DFT results

At the PBEsol+D3(BJ) level, HgNaCsSe$_2$ (space group I$\bar{4}$m2) shows a harmonic mean of the directional hole effective masses of 0.196 m0.
According to DFT-HSE06, Nb$_2$SrBa$_3$O$_9$ (space group P$\bar{3}$m1) has a unit cell dimension a of 5.933 Å, a c of 7.692 Å, a density of 5.873 g cm⁻³, a mean NN distance of 2.159 Å, a min. O–1NN distance of 1.878 Å and a longest O–X distance (X = first-shell neighbor) of 2.149 Å.
According to DFT (LDA), Cd$_3$MgS$_2$Se$_2$ (space group R$\bar{3}$m) has a density of states N(E) averaged over approximately E$_F$ ± 0.2 eV of 0.091 states/eV per atom.
At the r2SCAN+rVV10+SOC level, Hg2Cd4SeTe5 (space group P3m1) (remark: doubtful: it includes the strain energy of another functional's geometry) shows a heat of formation of -0.4 eV atom⁻¹.
At the BLYP level, LiScNiSi (space group F-43m) shows a compression modulus of 104 GPa.
At the DFT-r2SCAN level, NiIrW$_2$ (space group Pmm2) (-3% strain applied along the [100] axis) shows a frequency of the lowest Γ-point optical mode (negative values denote imaginary frequencies) of 89.59 cm-1.
According to MACE-MPA-0 (machine-learned potential), Ti$_2$HfSiO$_8$ (space group Cmm2) has a frequency of the lowest Γ-point optical mode (negative values denote imaginary frequencies) of -70.77 cm-1.
At the HISS level, MoZr$_2$C (space group P$\bar{6}$m2) shows an atomic volume of 17 Å³ per atom.